First-principles data

We ran HSE06 on ZnAl4Sb4S (R3m) (+3.38% shear strain between [0001] and [1-100]) and found that its wavenumber of the lowest-lying optical phonon at the Brillouin zone centre (negative if imaginary) is 37.60 cm^-1.
We ran PBEsol on Mg2Si (magnesium silicide) (P4/nmm) and found that its bulk elastic modulus is 56 GPa. Experimentally, Mg2Si (Fm-3m) has a bulk modulus of 57 GPa.
We ran PBEsol on Hf2InN (hafnium indium nitride) (P6_3/mmc) (+3% biaxial strain in the (11-20) plane) and found that its wavenumber of the lowest-lying optical phonon at the Brillouin zone centre (negative if imaginary) is 44.93 cm^-1.
When Ga6PN3Sb2 (Cm) is calculated with SevenNet-0 (machine-learned potential), the cell volume per atom is 20.4 Å³ per atom.